Computed values

A15 Mo3Ir, cadmium-on-molybdenum substitution (Cd(Mo)), 1-in-24 replacement by rev-vdW-DF2 (remark: doubtful: it includes the strain energy of another functional's geometry) -> substitutional energy 1.49 eV
PdZnF6 [R-3], (11-20) surface, 12.5 Å film by TASK -> theoretical direct gap E_g,dir 1.065 eV
RbCrS2O8 [P-3, #147], selenium-on-sulfur substitution (Se(S)), 1-in-6 replacement by PBEsol+U -> total spin moment per cell 9 Bohr magnetons, highest spin moment of any atom 2.893 Bohr magnetons
TaW3S2Se6 [P3m1], neutral Ta-on-W antisite (site 2 of 3), 36-atom cell by rev-vdW-DF2 -> density of electronic states g(E) within roughly 0.4 eV on either side of the Fermi level 0.318 states/eV per atom
Rb2Pt3S4 [Fmmm, #69], neutral vacancy on the platinum sublattice (V(Pt)) (site 2 of 2), 36 atoms per supercell by hybrid DFT (HSE06) -> theoretical maximum gap around the Fermi energy 1.711 eV, theoretical gap between the highest occupied and lowest unoccupied levels 0.290 eV
MnPd8 [I4/mmm], neutral Pd vacancy (next to 2 Mn and 10 Pd), 27-atom cell by DFT (PBEsol) -> mean outward displacement of first-shell atoms from the defect site -0.038 Å, largest atomic shift in the host crystal 0.064 Å
CrIr3 [P63/mmc, #194] by r2SCAN-L -> density of electronic states g(E) within roughly 0.4 eV on either side of the Fermi level 0.785 states/eV per atom, spin polarisation near the Fermi level 38.61 %, highest spin moment of any atom 1.482 Bohr magnetons
Zr6FeGa2 [P-62m, #189], germanium-on-gallium substitution (Ge(Ga)), 1-in-6 replacement by PET-MAD-S 1.6 (machine-learned potential) -> substitutional energy -0.66 eV
lithium hexafluorozirconate [P-31m, #162], (11-20) surface plane, slab thickness = 10.0 Å by DFT (r2SCAN) -> theoretical energy band gap 6.50 eV
SrHgO2 [R-3m, #166], (11-20) surface plane, slab thickness = 11.5 Å by DFT (r2SCAN) -> ionization potential (IP) 4.58 eV
Y2ZrIr3 [P63/mmc, #194], (10-10) surface plane, slab thickness = 9.8 Å by hybrid DFT (HSE06) (remark: doubtful: it includes the strain energy of another functional's geometry) -> γ_surf 1.90 J/m2
WMn2 [Fd-3m, #227] by HSEsol -> density of electronic states g(E) within roughly 0.4 eV on either side of the Fermi level 0.846 states/eV per atom
Ge2Si3C5 [P1, #1], indium-on-germanium substitution (In(Ge)) (next to 1 C), 1-in-8 replacement by vdW-DF3-opt2 -> density of electronic states g(E) within roughly 0.4 eV on either side of the Fermi level 0.101 states/eV per atom
La3Pd2CuAl3 [P-62m, #189], (10-10) surface plane, slab thickness = 18.8 Å by r2SCAN+SOC (remark: doubtful: it includes the strain energy of another functional's geometry) -> γ_surf 1.15 J/m2
InGa3Se3S, neutral Ga-on-In antisite in a sheet, 32-atom cell, from the pure elements by DFT (r2SCAN) -> energy of formation -0.26 eV
K2CrOF5 [Cmcm, #63] by TM -> highest spin moment of any atom 1.032 Bohr magnetons
ScAgCr2O8 [I-4m2, #119], neutral vacancy on the oxygen sublattice (V(O)) (3-fold site), supercell size: 36 atoms, reference: pure elements by DFT (PBEsol) -> energy of formation 2.63 eV
MgInAl [I4mm] by DFT (r2SCAN) -> lattice parameter along the a axis 3.133 Å, length of lattice vector c 12.79 Å
NbCrN [P4/nmm, #129], (101) surface plane, slab thickness = 11.1 Å by DFT (r2SCAN) -> density of electronic states g(E) within roughly 0.2 eV on either side of the Fermi level 0.484 states/eV per atom
USb2O6 [C2/m, #12], two-dimensional structure, 2 monolayers by r2SCAN+D3(BJ) -> m_h* (harmonic average over directions) 1.696 mₑ
HfNi7As2 [I4/mmm, #139], neutral vacancy on the arsenic sublattice (V(As)), 50 atoms per supercell by hybrid DFT (HSE06) -> density of electronic states g(E) within roughly 0.4 eV on either side of the Fermi level 0.292 states/eV per atom
Sc6P2S3O [P-1, #2] by hybrid DFT (HSE06) -> density of electronic states g(E) within roughly 0.4 eV on either side of the Fermi level 0.295 states/eV per atom
Sr2HfS4 [Pbam, #55], (100) surface plane, slab thickness = 7.3 Å by DFT (r2SCAN) -> E_vac − E_CBM 3.10 eV
Hf3Zr13W2P18 [P1, #1], mid pair by vdW-DF3-opt2 -> density of electronic states g(E) within roughly 0.4 eV on either side of the Fermi level 0.486 states/eV per atom
Zn4TeS3 [P-43m, #215] by r2SCAN+rVV10 -> alloy formation enthalpy from the F-43m parent compounds ZnS and ZnTe 54.55 meV/atom
Na2MoCl5F [Cm, #8] by hybrid DFT (HSE06) -> net magnetization 0.22 μ_B/atom
CdZn3STe3 [Pm], Hg substituting for Cd, 1 in 4 by DSH -> theoretical maximum gap around the Fermi energy 1.904 eV, theoretical gap between the highest occupied and lowest unoccupied levels 1.904 eV
phi-AgIn2 [I4/mcm], (100) surface, 10.2 Å film by DFT (r2SCAN) -> γ_surf 0.66 J/m2
fluorite-type radium fluoride, (110) surface plane, slab thickness = 6.7 Å by DFT (PBEsol) -> γ_surf 0.42 J/m2
Sn2SiGe2 [C2/m, #12], (100) surface plane, slab thickness = 9.4 Å by DFT (PBEsol) -> theoretical energy band gap 0.00 eV
TaRhCu2 [I-4m2, #119], neutral rhodium-on-tantalum antisite (Rh(Ta)), supercell size: 36 atoms, reference: pure elements by DFT (r2SCAN) -> energy of formation 0.43 eV
Al2SeS2 [Cc] by DFT (PBEsol) (remark: doubtful: it relaxed to a cell whose proportions differ from the given one's by over 8%) -> ΔH_f -0.96 eV per atom